DFT results

At the DFT (PBEsol) level, Zn₂VO₄ in No. 12 shows a bulk modulus of 97 GPa.
According to PET-MAD-S 1.6 (machine-learned potential), ordered Sr₀.₅Ca₀.₅AuGa in No. 164 has a bulk modulus of 50 GPa.
At the PET-OMat-S+D3(BJ) (machine-learned potential) level, ordered In₀.₅Ga₁.₅S₃ in No. 1 shows a bulk modulus of 36 GPa.
According to MACE-MPA-0 (machine-learned potential), Mn₄PdPtNi₆ in No. 12 has a bulk modulus of 153 GPa.
At the DFT (PBEsol) level, RbKAuBr₄ in No. 47 shows a bulk modulus of 12 GPa.
At the PET-MAD-S 1.6 (machine-learned potential) level, Pt₇Ag₂ in No. 162 shows a bulk modulus of 197 GPa.
At the DFT (PBEsol) level, MnNiCu2 in I4/mmm shows a bulk modulus of 171 GPa.
At the PET-OMAD-S (machine-learned potential) level, Y6Rh4Zn5Au in Amm2 shows a bulk modulus of 88 GPa.
At the DFT (PBEsol) level, Co₂NiGa₃ in No. 164 shows a bulk modulus of 185 GPa.
At the r2SCAN meta-GGA level, ordered Sr₁.₅Ca₁.₅Sn₅ in No. 5 shows a bulk modulus of 37 GPa.
At the PET-OMAD-S (machine-learned potential) level, KRb2Tl3I6 in C2/m shows a bulk modulus of 15 GPa.
At the SevenNet-0 (machine-learned potential) level, La₄Zn₂In in No. 166 shows a bulk modulus of 35 GPa.
At the DFT (PBEsol) level, In₅Ga₂As₇ in No. 160 shows a bulk modulus of 58 GPa.
According to MACE-MPA-0 (machine-learned potential), Mg₃La₂Co₂ in No. 12 has a bulk modulus of 45 GPa.
At the MACE-MPA-0 (machine-learned potential) level, Zn3CoTe4O12 in P-1 shows a bulk modulus of 95 GPa.
At the DFT (PBEsol) level, Ag₃Te₂ in No. 113 shows a bulk modulus of 55 GPa.
At the SevenNet-l3i5+D3(BJ) (machine-learned potential) level, ordered Ba₀.₅Ca₀.₅F in No. 166 shows a bulk modulus of 34 GPa.
At the HSE06 hybrid DFT level, Y10Ga3As3 in P-62m shows a bulk modulus of 71 GPa.
At the MACE-MPA-0 (machine-learned potential) level, RuNi₄Al₅ in No. 123 shows a bulk modulus of 173 GPa.
At the PET-OMat-S (machine-learned potential) level, MoIr₄Cu₃Al₄ in No. 5 shows a bulk modulus of 187 GPa.
At the r2SCAN meta-GGA level, Y3RhAg2Ga3 in P-62m shows a bulk modulus of 86 GPa.
According to SevenNet-0 (machine-learned potential), Sr₂RuRhSi₂ in No. 115 has a bulk modulus of 33 GPa.
At the DFT (PBEsol) level, CaCu₂GeSe₄ in No. 121 shows a bulk modulus of 55 GPa.
At the PET-OMat-S (machine-learned potential) level, Sc₂Mn₂CoAl in No. 12 shows a bulk modulus of 97 GPa.